Simulation summary

Calculations on a surface Hf atom (bonded to 3 O and 4 F, and to O of the adsorbate; 2.2 Å below the adsorbate-free surface's top heavy atom) beside intact adsorbed Mo(CO)6 on fluorinated monoclinic HfO2(-111), with 18.3 F per nm² (coverage 0.76 per nm²) with r2SCAN ΔSCF on r2SCAN+rVV10 geometries (remark: its lab check passed, but had no case like this; the surface is metastable, as it has a lower form; its calibration, in a metal, may not carry over; a bond of the surface opens; less sure, as electrons probably drifted into a level that the hole pulls down; less sure for a transition metal in a compound) yield a core-level Hf 4f7/2 binding energy (from the vacuum level of the adsorbate-free surface, calibrated to one measured line) of 24.70 eV.